Computed values

Task: estimate the r2SCAN result for Ta$_{2}$VGa$_{2}$ (space group P4/mbm).
Answer: electric field gradient V$_{zz}$ at Ta 4.66 ×10²¹ V/m², η of the EFG at Ta 0.11, magnitude of the Ta quadrupole coupling constant 357 MHz, highest pure quadrupole resonance frequency of tantalum 76.5 MHz, electric field gradient V$_{zz}$ at V 1.38 ×10²¹ V/m² and η of the EFG at V 0.00

Task: estimate the r2SCAN+U result for Ba$_{2}$CoTeO$_{6}$ (space group Fm$\bar{3}$m).
Answer: C$_{11}$ 189 GPa, C$_{12}$ 104 GPa and C$_{44}$ 90.5 GPa

Task: estimate the r2SCAN result for SrMg2Ti2O7 (space group Imm2).
Answer: ΔE(VB1–VB2) 0.02 eV

Q: What does r2SCAN give for Ir2Sn3 (space group C2/c)?
A: The electronic density of states at the Fermi level N(E$_{F}$) is 0.34 per eV per atom.

Q: What does r2SCAN give for LaNiAu (space group C2/m)?
A: The spectral width of the indefinite-permittivity range is 0.00 eV and the absorptive part ε$_{2}$ of the interband dielectric function averaged from 800 to 2500 nm is 34.

Task: estimate the r2SCAN+U+rVV10 result for Ti$_{2}$I$_{3}$Cl$_{3}$ (space group Pm).
Answer: VB1–VB2 splitting in the spin channel of the VBM 0.00 eV

Task: estimate the r2SCAN+rVV10 result for Rb$_{3}$Ge$_{2}$I$_{7}$ (space group I4/mmm).
Answer: VBM-referenced center of mass of the occupied I 5p partial DOS -2.36 eV

Task: estimate the r2SCAN result for LaPtAuIn2 (space group P4/nmm).
Answer: La-5d N(E$_{F}$) per eV per La atom 0.92, La-4f N(E$_{F}$) per eV per La atom 0.092, Pt-5d N(E$_{F}$) per eV per Pt atom 0.23, Au-5d N(E$_{F}$) per eV per Au atom 0.10, In-5s N(E$_{F}$) per eV per In atom 0.040 and In-5p N(E$_{F}$) per eV per In atom 0.55